First-principles data

| formula | symmetry | theory | remark | result | expt. |
|---|---|---|---|---|---|
| orthorhombic nickel arsenate | Cmce | r²SCAN+U+rVV10 | the magnetic order is undecided | max. atomic moment 1.71 μB; magnetization 0.17 T; min(E_non-FM) − EFM -5 meV per magnetic atom | - |
| triclinic Ba₇W₁₆AsO₄₈ | P1 | r²SCAN+U | the magnetic order is undecided | max. atomic moment 0.46 μB; magnetization 0.18 T; min(E_non-FM) − EFM 0.0 meV per magnetic atom | - |
| monoclinic Bi₇Cu₁₆NbO₃₂ | C2 | r²SCAN+U | the magnetic order is undecided | max. atomic moment 0.65 μB; magnetization 0.00 T; min(E_non-FM) − EFM -5 meV per magnetic atom | - |
| orthorhombic Mn₂FePb₃ | Cmmm | r2SCAN | - | max. atomic moment 3.85 μB; magnetization 0.87 T; absolute spin polarisation at the Fermi level 1 %; min(E_non-FM) − EFM 44 meV per magnetic atom | - |
| monoclinic Pb₁₅CuS₄₈ | Cm | r²SCAN+rVV10 | the magnetic order is undecided | max. atomic moment 0.38 μB; magnetization 0.01 T; min(E_non-FM) − EFM -1 meV per magnetic atom | - |
| Sr2ScIrO6 | C2/m | r2SCAN | - | max. atomic moment 0.83 μB; magnetization 0.18 T; absolute spin polarisation at the Fermi level 100 %; min(E_non-FM) − EFM 34 meV per magnetic atom | - |
| NpPd2Si2 | I4/mmm | r2SCAN | - | max. atomic moment 3.72 μB; magnetization 0.00 T; absolute spin polarisation at the Fermi level 0.00 %; min(E_non-FM) − EFM -28 meV per magnetic atom | - |
| tetragonal LiNiSbO₄ | P4₁22 | HSE06 | - | max. atomic moment 1.70 μB; magnetization 0.00 T; min(E_non-FM) − EFM -2 meV per magnetic atom | - |
| Pb31WSe32 | Fmm2 | r²SCAN+rVV10 | - | max. atomic moment 1.90 μB; magnetization 0.02 T; absolute spin polarisation at the Fermi level 19 %; min(E_non-FM) − EFM 4 meV per magnetic atom | - |
| orthorhombic Sc₃WO₇ | C222₁ | r2SCAN | - | max. atomic moment 0.36 μB; magnetization 0.00 T; min(E_non-FM) − EFM -13 meV per magnetic atom | - |
| orthorhombic Mn₂CoPb₃ | Cmmm | r2SCAN | - | max. atomic moment 3.91 μB; magnetization 0.82 T; absolute spin polarisation at the Fermi level 7 %; min(E_non-FM) − EFM 43 meV per magnetic atom | - |
| bcc chromium | - | r2SCAN | - | max. atomic moment 2.51 μB; magnetization 0.00 T; absolute spin polarisation at the Fermi level 0.00 %; min(E_non-FM) − EFM -262.5 meV per magnetic atom | ordered moment = 0.4 μB (bcc, for Cr, approximate) |